Simulation summary

AMSET without the carriers' screening of phonons (r²SCAN's bands fitted to HSE06's, with spin-orbit coupling) predicts that MgAl$_2$SiN$_4$ (I$\bar{4}$2m) has a polar optical phonon (POP) fraction of intrinsic hole scattering at 900 K of 81 %, a p-type power factor anisotropy at 900 K (AMSET, best-axis peak over worst-axis value at the same doping) of 1.1, a p-type PF_max (AMSET, best axis, 900 K) of 6.9 μW/(cm K²), a hole conductivity σ$_p$ from AMSET (10¹⁹ holes/cm³, 900 K) of 1 S/cm and a μ$_p$ from AMSET at 900 K and 10¹⁹ holes/cm³ of 1 cm²/Vs.
AMSET without the carriers' screening of phonons (r²SCAN's bands fitted to HSE06's, with spin-orbit coupling) predicts that Cu$_2$InAlS$_4$ (I$\bar{4}$) has a polar optical phonon (POP) fraction of intrinsic hole scattering at 900 K of 95 %, a p-type power factor anisotropy at 900 K (AMSET, best-axis peak over worst-axis value at the same doping) of 1.2, a p-type PF_max (AMSET, best axis, 900 K) of 23.2 μW/(cm K²), a hole conductivity σ$_p$ from AMSET (10¹⁹ holes/cm³, 900 K) of 6 S/cm and a μ$_p$ from AMSET at 900 K and 10¹⁹ holes/cm³ of 4 cm²/Vs.
AMSET without the carriers' screening of phonons (r²SCAN's bands fitted to HSE06's, with spin-orbit coupling) predicts that bismuth oxyselenide (I4/mmm) has a polar optical phonon (POP) fraction of intrinsic hole scattering at 900 K of 88 %, a p-type power factor anisotropy at 900 K (AMSET, best-axis peak over worst-axis value at the same doping) of 10.8, a p-type PF_max (AMSET, best axis, 900 K) of 27.2 μW/(cm K²), a hole conductivity σ$_p$ from AMSET (10¹⁹ holes/cm³, 900 K) of 5 S/cm and a μ$_p$ from AMSET at 900 K and 10¹⁹ holes/cm³ of 3 cm²/Vs.
AMSET without the carriers' screening of phonons (r²SCAN's bands fitted to HSE06's, with spin-orbit coupling) gives Zn$_3$Se$_2$S (Cc) a polar optical phonon (POP) fraction of intrinsic hole scattering at 900 K of 94 %, a p-type power factor anisotropy at 900 K (AMSET, best-axis peak over worst-axis value at the same doping) of 1.2, a p-type PF_max (AMSET, best axis, 900 K) of 15.3 μW/(cm K²), a hole conductivity σ$_p$ from AMSET (10¹⁹ holes/cm³, 900 K) of 11 S/cm and a μ$_p$ from AMSET at 900 K and 10¹⁹ holes/cm³ of 7 cm²/Vs.